Simulation summary

Compound, Case, Theory, Remark, Result
In-Ga-O in the amorphous phase (In:Ga at. ratio 1:1), "O atom (bonded to 1 In and 2 Ga; 2.91 Å from the defect) at an O vacancy holding two H (charge +2; as one H on metal and a hydroxyl; the missing O was bonded to 2 In and 1 Ga; nearest metals Ga at 1.8 Å, In at 2.3 Å, In at 2.9 Å, In at 3.7 Å and Ga at 3.7 Å)", HSE06 on r²SCAN geometries, such values missed their lab check; a learned potential made the glass, ¹⁷O quadrupole coupling C_Q (eQV_zz/h) 6.40 MHz
amorphous 1:3:2 indium-gallium-zinc oxide, "O atom (bonded to 1 In and 2 Zn; 3.91 Å from the defect) at an O vacancy with one H 3.6 Å away (charge -1; as H on metal; the missing O was bonded to 1 Ga and 3 Zn; the metals nearest to the vacant site are Zn at 1.2 Å, Ga at 1.6 Å, Zn at 2.4 Å, Ga at 3.0 Å and Ga at 3.5 Å)", r²SCAN, "such values missed their lab check; a learned potential made the glass; metals trap two of the electrons, and in HSE06 such forms are almost never as stable as charge +1", ¹⁷O quadrupole coupling C_Q (eQV_zz/h) 5.04 MHz; quadrupolar asymmetry parameter η_Q 0.75